In substituting for Ir in Ca5Ir3O12 [P-62m] (1 in 6) was studied in r²SCAN, where its substitution energy E_sub equals -0.93 eV.
Within evGW0@PBEsol, MgS2O7 [P-1] is found to have a computed largest energy gap near the Fermi level of 9.932 eV and a computed HOMO-LUMO gap of 9.932 eV.
Within OFR2, TaCoAl2 intermetallic [No. 123] is found to have a density of states within about 0.2 eV of the Fermi energy of 0.458 states/eV per atom and an average vF of 3.318 10⁵ m/s.
Within rev-vdW-DF2, YbLu3O4Cl4 [Pm] is found to have an energy of mixing ΔE_mix (reference states: YbOCl and LuOCl, both in space group R-3m) of -0.036 meV/atom.